Crystal & Symmetry & System & Theory & Remark & Result \\
\hline
Ti2Rh & I4/mmm & Fe substituting for Ti, 1 in 18 & hybrid DFT (HSE06) & - & N(E) within ~0.4 eV of E$_F$ 0.413 states/eV per atom; spin polarisation near the Fermi level 11.67 %; net spin magnetization integrated over the cell 4.37 μ_B; maximum local spin moment 3.546 μ_B \\
Li2SiS3 & Cmc21 & - & PET-OMAD-S (machine-learned potential) & - & atomic volume 19 Å³ per atom \\
YbZnSn & P63mc & (10-10) surface, 15.9 Å film & r²SCAN+SOC & doubtful: it includes the strain energy of another functional's geometry & surface energy 1.2 J/m2 \\
Al$_5$Ni$_2$Pt$_2$Ru & #99 & aluminum-site tin (SnAl) (site 2 of 5), x_Sn = 4% & AM05 & - & N(E) within ~0.4 eV of E$_F$ 0.379 states/eV per atom \\
PbCdZn2Se4 & I-4 & - & LMBJ & - & computed widest band gap in the vicinity of the Fermi level 1.853 eV; computed ε(lowest unoccupied) − ε(highest occupied) 1.853 eV \\
CaAl2Si2-type BaMg2As2 & P-3m1 & (11-20) surface, 8.9 Å film & DFT-LDA & doubtful: it includes the strain energy of another functional's geometry & surface energy 0.9 J/m2 \\
Al$_2$GaIn$_3$Sb$_6$ & #3 & - & DD-RSH-CAM & - & computed widest band gap in the vicinity of the Fermi level 0.786 eV; computed ε(lowest unoccupied) − ε(highest occupied) 0.786 eV \\
HfIr$_9$Sc$_2$ & #123 & neutral oxygen interstitial defect (O$_{\mathrm{i}}$), 24-atom supercell, referenced to the pure elements & DFT (PBEsol) & - & energy of formation -0.3 eV \\